First-principles data

| Crystal | Space group | System | Method | Energy of adsorption E_ad of carbon at the BEEF-vdW level [eV] | Energy of adsorption E_ad of oxygen at the BEEF-vdW level [eV] | BEEF-vdW adsorption energy difference (C minus O) [eV] |
|---|---|---|---|---|---|---|
| AlPt4Zn3(104) surface | P4/mmm | slab: large | BEEF-vdW, on RPBE's structures | 3.28 | -0.63 | 3.90 |
| Nb2Ni3Pd3(001) surface | P21/m | slab: large | BEEF-vdW, on RPBE's structures | 3.05 | -1.01 | 4.06 |
| Hf2Ni3Pd3(0001) surface | P3m1 | slab: large | BEEF-vdW, on RPBE's structures | 3.68 | -0.47 | 4.15 |